crystal & symmetry & method & average distance from Zn to its 4 nearest neighbors [Å] & average distance from Mg to its 4 nearest neighbors [Å] \\
\hline
MgZn2Al2Si3N8 & Pm & PBEsol & 2.014 & 2.009 \\